Simulation summary

HSE06 predicts that SnZn2Cu4GeSe8 (C2) (remark: doubtful: it includes the strain energy of another functional's geometry) has an energy of mixing from Cu2ZnSnSe4 and Cu2ZnGeSe4 in the I-4 structure of 3.831 meV/atom.